{"formula": "GaN in the NaCl (B1) structure containing 25% magnesium and 25% titanium on the metal sites", "case": "0 GPa, Ga24Mg12Ti12N48 quasirandom supercell, single configuration", "xc": "DFT (LDA)", "remark": "not checked against measurements", "a-axis length [angstrom]": 4.211}
{"formula": "reaction SiH3SiH2* → SiH3* + SiH2* on Ru/Si-terminated CsCl-type RuSi(110)", "xc": "harmonic transition-state theory on RPBE//rev-vdW-DF2", "remark": "a bond is so stretched that an adsorbate may be little more than its pieces", "decadic logarithm of the forward rate coefficient in s⁻¹ at 200 °C": 4.2, "decadic logarithm of the forward rate coefficient in s⁻¹ at 300 °C": 5.9, "decadic logarithm of the forward rate coefficient in s⁻¹ at 400 °C": 7.0}